First-principles data

r2SCAN gives monoclinic B1 C1 K1 N1 in Cc, no. 9 a theoretical density of 1.73 g/cm3, an energy above the convex hull of competing phases of 579 meV atom⁻¹ and an E$_{coh}$ per atom of 4.99 eV atom⁻¹.

r2SCAN+rVV10 predicts that SrAuSF in Cmme has a theoretical density of 7.22 g/cm3, an energy above the convex hull of competing phases of -25 meV atom⁻¹ and an E$_{coh}$ per atom of 4.71 eV atom⁻¹.

r2SCAN predicts that tetragonal Na3 Pt1 Ra5 in I4mm, no. 107 has a theoretical density of 4.70 g/cm3, an energy above the convex hull of competing phases of 29 meV atom⁻¹, an E$_{coh}$ per atom of 2.01 eV atom⁻¹ and a D(E$_F$) of 0.50 per eV per atom.

In the lab, O10 P4 (R3c) shows a density of 2.3 g/cm³ (H-form) and a cohesive energy of 4.9512 eV per atom (hexagonal, 0 K). r2SCAN gives rhombohedral O10 P4 in R3c, no. 161 a theoretical density of 1.95 g/cm3, an energy above the convex hull of competing phases of 43 meV atom⁻¹ and an E$_{coh}$ per atom of 5.07 eV atom⁻¹.